- YAl3N4 (space group Cm), Cr on Al's site: r2SCAN, against HSE06's band edges donor depth below Ec 1.59 eV, acceptor level above the VBM 3.19 eV, deepest defect transition level, from the nearer of the VBM and CBM 1.59 eV
- OsSe2 (space group Pnnm), interstitial H: a hydrogen-like model (on r2SCAN's band mass) (remark: a hydrogen-like estimate) donor depth below Ec 0.01 eV, deepest defect transition level, from the nearer of the VBM and CBM 0.01 eV
- Mg2GeS4 (space group Pnma, orthorhombic), Li on the Mg site: r2SCAN, against HSE06's band edges donor depth below Ec 2.63 eV, deepest defect transition level, from the nearer of the VBM and CBM 0.86 eV, acceptor level above the VBM 0.86 eV
- ordered Cd0.875Zn0.125Te (space group F-43m, cubic), Tl on the Cd site: r2SCAN+rVV10, against HSE06's band edges donor depth below Ec 0.61 eV, deepest defect transition level, from the nearer of the VBM and CBM 0.61 eV, defect PL peak position 0.73 eV, classical capture barrier height in the configuration coordinate diagram 0.49 eV
- cadmium sulfide (CdS) (space group P6_222, hexagonal), H interstitial: a hydrogen-like model (on r2SCAN's band mass) (remark: a hydrogen-like estimate) donor depth below Ec 0.00 eV, deepest defect transition level, from the nearer of the VBM and CBM 0.00 eV
- barium molybdenum oxide (Ba3Mo2O9) (space group R-3c, rhombohedral), K on the Ba site: r2SCAN, against HSE06's band edges donor depth below Ec 3.38 eV, acceptor level above the VBM 0.95 eV, deepest defect transition level, from the nearer of the VBM and CBM 0.95 eV
- scandium titanium oxide (Sc2Ti2O7) (space group C2/m, monoclinic), vanadium on the Ti site: r2SCAN, against HSE06's band edges donor depth below Ec 2.09 eV, acceptor level above the VBM 4.03 eV, deepest defect transition level, from the nearer of the VBM and CBM 2.09 eV
- ZrSnO4 (space group Cmmm), interstitial Ag: a hydrogen-like model (on r2SCAN's band mass) (remark: a hydrogen-like estimate) donor depth below Ec 0.02 eV